Simulation summary

gaseous OsOF4, name: tetrafluorooxoosmium by ωB97X-D3(BJ) => Hirshfeld charge on the Os atom 0.86 e, Hirshfeld charge on the O atom -0.11 e, Hirshfeld charge on each F atom -0.19 e
OH-terminated amorphous InGaZnO4 (6.9 OH nm⁻²), surface In atom (bonded to 5 O, and to Cl of the adsorbate; 1.2 Å below the adsorbate-free surface's top heavy atom) beside intact adsorbed TaCl5, surface concentration Γ = 0.86 nm⁻² by PBEsol ΔSCF on r2SCAN+rVV10 geometries (remark: its lab check passed, but had no case like this; one small patch, and a learned potential made the glass; the surface is metastable, as it has a lower form; at best metastable, as a reacted form is lower; a bond of the surface opens) => core-level In 3d5/2 binding-energy shift (relative to the substrate's own line) 0.45 eV
amorphous SiO2 surface with an OH density of 4.1 nm⁻², reaction O-[C5H13O2Si]* + Ru(EtCp)(dmpd) → O-Ru(EtCp)* + [C5H13O2Si]dmpd (Ru(EtCp)(dmpd) = (2,4-dimethylpentadienyl)(ethylcyclopentadienyl)ruthenium) at a full inhibitor layer of trimethoxy(propyl)silane (bound by Si(nPr)(OMe)3 + H* → SiC5H13O2* + CH4O; 2.8 per nm²), less one molecule per cell,, 1.45 nm² supercell by optB88-vdW//r2SCAN+rVV10 (remark: not checked against measurements; one patch of a glass that a learned potential made; the separated products may be too high; the slab has a lower form) => reaction energy (from the separated reactants to the separated products) 2.74 eV
gaseous Al(CH3)2Cp, 10 Pa in a N2 background of 100 Pa by unimolecular rate theory on ωB97M-V//PBE0-D3(BJ) (remark: this method missed its lab check on main-group rates) => log10 of an upper bound on the total one-step unimolecular decomposition rate in s⁻¹ (100 °C) -27.1, log10 of an upper bound on the total one-step unimolecular decomposition rate in s⁻¹ (200 °C) -18.2, log10 of an upper bound on the total one-step unimolecular decomposition rate in s⁻¹ (300 °C) -11.8, log10 of an upper bound on the total one-step unimolecular decomposition rate in s⁻¹ (400 °C) -7.2, temperature at which an upper bound on the total one-step unimolecular decomposition rate reaches 0.01 s⁻¹ 565 °C